1. LaPtSb [P3m1]: DFT-HSE06 Debye temperature (elastic) 218.7 K
2. CsNaO [P4/nmm]: DFT (LDA) (remark: doubtful: it relaxed to a cell whose proportions differ from the given one's by over 8%) Debye temperature (elastic) 222.4 K
3. As₃Ba₂Mn₂Ni₂Sb [C2]: SevenNet-l3i5 (machine-learned potential) Debye temperature (elastic) 188.8 K
4. Bi₂CaO₂S₂ [Cm]: DFT-PBEsol Debye temperature (elastic) 174.7 K
5. MgPb₂S₃ [Immm]: DFT-PBEsol Debye temperature (elastic) 254.4 K
6. Cd₄N₆NbTa [C2]: DFT-HSE06 Debye temperature (elastic) 297.3 K
7. Cs2NiF5 [P4/mmm]: MACE-MPA-0+D3(BJ) (machine-learned potential) (remark: doubtful: it relaxed to a cell whose proportions differ from the given one's by over 8%) Debye temperature (elastic) 168.5 K
8. Si₅Sn [I4̄m2]: vdW-DF3-opt2 Debye temperature (elastic) 464.9 K